Compound & System & Functional & Remark & Trap energy E_T − E_V for the +2/0 transition, with respect to the InP valence band [eV] \\
\hline
P on In's site near the interface of Al2O3 on In-terminated InP(001) & 3.0 Å into the InP from interface 1, the upper cation-terminated (001) face of InP against Al2O3, at a site bonded to 4 P & HISS & one site in one model; includes a wider rearrangement of the stack; not converged with the cell's size; the same calculation in HSE06 missed its lab check & 0.73 \\